Calculated properties

When intermetallic ZrAgZn (space group P6̄m2) is calculated with TPSS, the calculated bandgap energy is 0.00 eV.